Calculated properties

With r2SCAN meta-GGA, we obtain for the fcc Ag bicrystal boundary of Σ3 asymmetric tilt type, (441)∥(225), tilt axis [1-10] a minimum Ag-Ag distance of 2.79 Å.